| Crystal | Symmetry | System | Method | Remark | Si-29 contact hyperfine constant [MHz] | A_dip(²⁹Si) (A∥ = A_iso + 2A_dip) [MHz] |
|---|---|---|---|---|---|---|
| diamond cubic Si | Fd-3m | interstitial Ti, charge 0, spin 1, about C3v symmetry, nucleus: Si with 4 Si at 2.34 to 2.35 Å, 4.52 Å from the atom with the most spin, mean of 6 alike | HSE06 | the ground state is unsure; the isotropic part lacks core polarization | -5.10 | -0.18 |
| beta-Si3N4 | P6_3/m | pair made of B at the Si position and Ti at the Si position, charge 0, spin 1/2, about Cs symmetry, nucleus: Si with 4 N at 1.73 to 1.74 Å, 3.36 Å from the atom with the most spin, mean of 2 alike | HSE06 | the isotropic part lacks core polarization | 3.76 | -0.45 |
| 4H-SiC | - | pair made of B at the C position and Si on the C site, 4H polytype, charge 0, spin 1/2, on the quasi-cubic site of C and the quasi-cubic site of C, about C1 symmetry, nucleus: Si with 2 C at 1.85 Å, 1 B at 1.92 Å and 1 Si at 2.19 Å, 1.92 Å from the atom with the most spin | PBEsol on HSE06 geometries | the isotropic part lacks core polarization | -8.01 | -18.7 |